DFT results

Within PBEsol ΔSCF on r²SCAN+rVV10 geometries, a C atom (in C9H21O3Ti; bonded to H, O and 2 C; one of 3 alike) of the adsorbed product of the step O-H* + Ti(OiPr)4 → O-Ti(OiPr)3* + iPrOH on hydroxylated (-111) surface of monoclinic HfO2 with 2.3 terminal and 2.3 bridging OH groups per nm² (coverage 0.76 per nm²) (remark: its lab check passed, but had no case like this; the product may have lower forms) is found to have a BE(C 1s) relative to E_vac of the surface prior to adsorption (single-line experimental calibration) of 291.46 eV.
Within HSE06 ΔSCF on r²SCAN+rVV10 geometries, a C atom (in C5H9N2, which has no bond to the surface; bonded to 3 H and N; one of 2 alike) of reacted 1,3-dimethylimidazol-2-ylidene (turned into C5H9N2 (with H from the slab, with no bond to the surface)) on Si0.5Ge0.5(100)-(2×1) slab whose dimer atoms each carry one H (coverage 0.82 per nm²) (remark: one random arrangement of the alloy; other products may be lower) is found to have a BE(C 1s) relative to E_vac of the surface prior to adsorption (single-line experimental calibration) of 291.05 eV.
Within RPBE ΔSCF on r²SCAN+rVV10 geometries, a C atom (bonded to H, O and 2 C) of intact adsorbed iPrOH on NiSi(010) (clean surface, Pnma indexing, b = shortest axis) (coverage 0.89 per nm²) (remark: its lab check passed, but had no case like this; the thin slab distorts; the surface is metastable, as it has a lower form) is found to have a BE(C 1s) relative to the Fermi edge with single-line experimental calibration of 287.07 eV.
A C atom (in C6H19N3OTa; bonded to 3 H and N; one of 6 alike) of the adsorbed product of the step O-Ta(NMe2)4* + H2O → O-Ta(NMe2)3(OH)* + HNMe2 (earlier: Ta(NMe2)5 binds at O-H and loses NMe2 as HNMe2) on (101) face of alpha-cristobalite SiO2 carrying 4.9 hydroxyls per square nanometre as single silanols (coverage 0.61 per nm²) was studied in PBEsol ΔSCF on r²SCAN+rVV10 geometries (remark: its lab check passed, but had no case like this; the product may have lower forms), where its BE(C 1s) relative to E_vac of the surface prior to adsorption (single-line experimental calibration) equals 291.23 eV.
A C atom (bonded to 3 H and N; one of 4 alike) of intact adsorbed SiMe2(NMe2)2 on pristine W(110) (coverage 0.88 per nm²) was studied in PBEsol ΔSCF on r²SCAN+rVV10 geometries (remark: its lab check passed, but had no case like this; at best metastable, as a reacted form is lower), where its BE(C 1s) relative to the Fermi edge with single-line experimental calibration equals 285.85 eV.
Within r²SCAN ΔSCF on r²SCAN+rVV10 geometries, a C atom (in CO; bonded to O, and to Si of the surface) of reacted Mo(CO)6 (split into C5MoO5 (on Si) and CO (on Si)) on bare Si(100) in the p(2×2) buckled-dimer reconstruction (coverage 0.85 per nm²) (remark: its lab check passed, but had no case like this; other products may be lower; less sure, as electrons probably drifted into a level that the hole pulls down) is found to have a BE(C 1s) relative to E_vac of the surface prior to adsorption (single-line experimental calibration) of 291.75 eV.
Within HSE06 ΔSCF on r²SCAN+rVV10 geometries, a C atom (bonded to O and 2 C; C-O 1.31 Å, C-C 1.38 to 1.48 Å) of gaseous trifluoroacetylacetone (enol) (Htfac) (isolated molecule) is found to have a C 1s BE (vs. E_vac, one-point calibration to experiment) of 293.80 eV and a C 1s binding energy shift relative to C bonded to 4 H in gas-phase CH4 of 2.96 eV.
Within r²SCAN ΔSCF on r²SCAN+rVV10 geometries, a C atom (in C3H10NSi; bonded to 3 H and Si; one of 2 alike) of reacted SiMe3(NHSiMe3) (split into C3H10NSi (on Ta) and C3H9Si (on Ta)) on bare cubic TaN(100), distorted (coverage 0.65 per nm²) (remark: its lab check passed, but had no case like this; the thin slab distorts; the surface is metastable, as it has a lower form; the slab is probably too thin, so it may be 0.4 eV off; other products may be lower; the hole is probably overscreened in this small cell; a charge-transfer final state, so the main line may lie higher) is found to have a BE(C 1s) relative to the Fermi edge with single-line experimental calibration of 285.27 eV.
A C atom (in C6H8Ru; bonded to 2 H and 2 C; one of 2 alike) of reacted (benzene)(1,3-cyclohexadiene)ruthenium (split into C6H8Ru (on Mo and O) and C6H6 (with no bond to the surface)) on Mo(110)-(2×1)-O (θ = 1/2, 3-fold hollow sites) (coverage 0.89 per nm²) was studied in PBEsol ΔSCF on r²SCAN+rVV10 geometries (remark: its lab check passed, but had no case like this; other products may be lower), where its BE(C 1s) relative to the Fermi edge with single-line experimental calibration equals 284.81 eV.
Within HSE06 ΔSCF on r²SCAN+rVV10 geometries, a C atom (bonded to 2 H, O and C; one of 2 alike) of gaseous tetrahydrofuran (THF) (isolated molecule) is found to have a C 1s BE (vs. E_vac, one-point calibration to experiment) of 291.96 eV and a C 1s binding energy shift relative to C bonded to 4 H in gas-phase CH4 of 1.12 eV.
A C atom (bonded to O and 2 C) of intact adsorbed acetone on pristine Cu(111) (coverage 1.14 per nm²) was studied in PBEsol ΔSCF on r²SCAN+rVV10 geometries, where its BE(C 1s) relative to the Fermi edge with single-line experimental calibration equals 286.06 eV.
A C atom (in C6H6N; bonded to H and 2 C, and to Ru of the surface; C-C 1.43 to 1.44 Å, C-surface Ru 2.49 Å; one of 2 alike) of the adsorbed product of the step aniline → NHPh* + H* (aniline dissociates at a bond to H) on pristine Ru(0001) (coverage 0.99 per nm²) was studied in PBEsol ΔSCF on r²SCAN+rVV10 geometries (remark: its lab check passed, but had no case like this; the product may have lower forms), where its BE(C 1s) relative to the Fermi edge with single-line experimental calibration equals 284.61 eV.
A C atom (in C2H6N; bonded to 3 H and N; one of 2 alike) of reacted Sn(NMe2)4 (split into C6H18N3Sn (on Ti) and C2H6N (on Ti)) on clean TiN(100) slab (coverage 0.86 per nm²) was studied in r²SCAN ΔSCF on r²SCAN+rVV10 geometries (remark: its lab check passed, but had no case like this; other products may be lower), where its BE(C 1s) relative to the Fermi edge with single-line experimental calibration equals 285.96 eV.
A C atom (bonded to 3 H and N; one of 6 alike) of intact adsorbed Al(NMe2)3 on Si3N4(0001) (β phase, NH2: 6.0 nm⁻², NH: 6.0 nm⁻²) (coverage 0.67 per nm²) was studied in PBEsol ΔSCF on r²SCAN+rVV10 geometries (remark: its lab check passed, but had no case like this), where its BE(C 1s) relative to E_vac of the surface prior to adsorption (single-line experimental calibration) equals 288.97 eV.
Within PBEsol ΔSCF on r²SCAN+rVV10 geometries, a C atom (bonded to 3 H and Al; one of 2 alike) of intact adsorbed AlMe2Cl on (111) surface of iridium with 25% of its fcc hollows occupied by oxygen in a 2×2 superstructure (coverage 0.98 per nm²) (remark: its lab check passed, but had no case like this; at best metastable, as a reacted form is lower) is found to have a BE(C 1s) relative to the Fermi edge with single-line experimental calibration of 282.56 eV.
Within r²SCAN ΔSCF on r²SCAN+rVV10 geometries, a C atom (in C3H5O; bonded to 2 H and 2 C) of reacted EtCOOH (split into C3H5O (on Co and Si) and OH (on Si)) on bare CoSi2(111), ending in a Si-Co-Si trilayer (coverage 0.91 per nm²) (remark: its lab check passed, but had no case like this; other products may be lower) is found to have a BE(C 1s) relative to the Fermi edge with single-line experimental calibration of 284.35 eV.
Within HSE06 ΔSCF, an added C atom (bonded to 3 H at 1.08 to 1.09 Å and 1 Si at 1.86 Å; 0.3 Å into the amorphous SiO2 from the Si/SiO2 interface at the channel's upper face) at a Si dangling bond (backed by two Si and one O) with added CH3 (charge 0; 0.2 Å into the amorphous SiO2 from the Si/SiO2 interface at the channel's upper face) in a stack of HfO2/SiO2/(001) Si heterostructure (remark: atoms' shifts narrowly missed their lab check; one small model of the interface) is found to have a Si-VBM-referenced C 1s binding energy Eb with single-line calibration to experiment of 283.04 eV.
A C atom (bonded to 2 F and C, and to O of the surface; one of 2 alike) of intact adsorbed hexafluorobutadiene on bare a-InGaZnO4 surface (coverage 0.86 per nm²) was studied in PBEsol ΔSCF on r²SCAN+rVV10 geometries (remark: its lab check passed, but had no case like this; one small patch, and a learned potential made the glass; a bond of the surface opens), where its BE(C 1s) relative to E_vac of the surface prior to adsorption (single-line experimental calibration) equals 296.01 eV.